DFT results

## TaWS₃Te [Cm, #8], free-standing 2D crystal, 1 layer thick
mBEEF results
average DOS within approximately ±0.2 eV of the Fermi level: 0.520 states/eV per atom

## TaNi₂Al, slab cut parallel to the (110) plane, roughly 13 angstroms thick
HSE06 results
average DOS within approximately ±0.2 eV of the Fermi level: 0.388 states/eV per atom

## Ti₇Mn₂(001) surface [C2/m, #12], 17.9 Å slab
r2SCAN results
average DOS within approximately ±0.2 eV of the Fermi level: 1.093 states/eV per atom

## SrCoRuGe₂ [I4̄m2, #119]
LDA results
average DOS within approximately ±0.2 eV of the Fermi level: 0.508 states/eV per atom